{"compound": "La4In3", "space_group": "R-3", "method": "r²SCAN", "density [g/cm³]": 6.79, "energy above competing phases [meV/atom]": 38, "cohesive energy [eV/atom]": 3.83, "states at Fermi level [per eV per atom]": 0.82}